When Ti-doped tetragonal ZrO2 (P42/nmc) with 37.5% of the cation sites substituted (stress-free, one quasi-random Zr20Ti12O64 cell) is calculated with r2SCAN+rVV10 (remark: the tetragonal cell is distorted, and is tetragonal only on average), the average Born effective charge of Ti is 5.50 e, the average Born effective charge of Zr is 5.54 e and the average Born effective charge of O is -2.76 e.
When dissociative electron attachment to gas-phase GeCl2I2 yielding GeCl2I⁻ + I is calculated with r2SCAN-D4//ωB97X-D3(BJ) (remark: not checked against measurements), the thermodynamic threshold (T = 0 K) is -1.36 eV.
When an F atom (bonded to C, and to Al of the surface) of intact adsorbed octafluorocyclobutane on pristine (0001) facet of α-phase Al2O3 (coverage 0.73 per nm²) is calculated with r2SCAN ΔSCF on r2SCAN+rVV10 geometries (remark: not checked against measurements; less sure, as electrons probably drifted into a level that the hole pulls down), the EB(F 1s) − EB(F 1s, F bonded to C in C4F8 gas) is 0.22 eV and the screening contribution to the F 1s binding energy shift with respect to F bound to C in gaseous C4F8 is -1.35 eV.
When HN(CH3)2* on Si-terminated TaSi2(10-12) is calculated with detailed balance with unit sticking on optB88-vdW//rev-vdW-DF2 (remark: the same calculation in rev-vdW-DF2 missed its lab check on binding energies), the log10 of the rate constant for desorption in s⁻¹ at 200 °C is 5.0, the log10 of the rate constant for desorption in s⁻¹ at 300 °C is 6.9 and the log10 of the rate constant for desorption in s⁻¹ at 400 °C is 8.3.
We ran r2SCAN+rVV10 on a 4-atom Au cluster on Mo(110) (lowest flat-lying form) and found that its minimum Au-Au interatomic distance in the cluster is 2.84 Å, its minimum distance to surface Mo atoms is 2.66 Å, its Q_Bader of the cluster is -2.01 e, its cluster-projected net spin moment, Hirshfeld scheme is 0.0 μ_B and its binding energy of the cluster to the surface, relative to the free cluster in the same frozen geometry (positive if bound) is 11.41 eV.
When an O atom (bonded to 1 In, 1 Ga and 2 Zn; 3.65 Å from the defect) at interstitial H (charge +1; as a hydroxyl; nearest metals Zn at 2.5 Å, Zn at 2.5 Å, Zn at 2.5 Å, In at 2.6 Å and Zn at 3.1 Å) in amorphous InGaZnO_x (In/Ga/Zn molar ratio 1/3/6) is calculated with HSE06 on r2SCAN geometries (remark: such values missed their lab check; a learned potential made the glass; the sign means little, as η is near 1), the ¹⁷O quadrupole coupling C_Q (eQV_zz/h) is -2.03 MHz.
We ran hybrid DFT (HSE06) on ruthenium substituting for silicon in zinc-blende silicon carbide (in its lowest form at each charge) (remark: not checked against measurements) and found that its isotropic elastic dipole in charge state 0 (positive for lattice expansion) is 7.5 eV.
When the band of the antisymmetric deformation of SiH3 bonded to Ge (mixed with the antisymmetric deformation of SiH3 bonded to Si; 2 modes per cell) at the reacting site after the step Si2H6(g) → SiH3* + SiH3* (at neighbouring atoms of two dimers in one row (bare Si and bare Ge)) on otherwise H-covered Si(001)-2×1 (2.4 nm² cell) is calculated with r2SCAN+rVV10 (remark: the product may have lower forms), the harmonic vibrational frequency of the band's lowest mode is 929 cm-1 and the harmonic wavenumber of the highest mode in the band is 943 cm-1.
When a (210) slab in vacuum with 16 cation layers cleaved from bulk rock-salt MgO (space group Fm-3m) (2×1 cell, with 2 H2O taken up on each face per 39 Å² cell) is calculated with r2SCAN on r2SCAN+rVV10 geometries (remark: not checked against measurements), the energy relative to the bulk rock salt (Fm-3m) phase and free H2O at 0 K is 37.5 meV per cation.
When the gas-phase dissociative electron attachment e⁻ + InH3(SMe2) → InH2(SMe2)⁻ + H is calculated with B2GP-PLYP-D3(BJ)//ωB97X-D3(BJ) (remark: not checked against measurements), the thermodynamic threshold (T = 0 K) is 2.01 eV.
When hydrogen substituting for oxygen in indium gallium zinc oxide (space group R3m) (on the 3a site with 1 Ga + 3 Zn neighbours at a mean 1.98 Å, in the growth that favours it most, with chemical potentials relative to the elements of -0.71 eV for H and -3.07 eV for O) is calculated with r2SCAN with HSE06 band edges (remark: not checked against measurements), the defect formation energy ΔHD,q (q = +1, EF = EV) is -1.56 eV and the ΔHf (EF = E_VBM + Eg/2) is -0.05 eV.
When the gas-phase dissociative electron attachment e⁻ + GaCl2Br → GaClBr + Cl⁻ is calculated with r2SCAN-D4//ωB97X-D3(BJ) (remark: not checked against measurements), the thermodynamic threshold (T = 0 K) is 0.46 eV.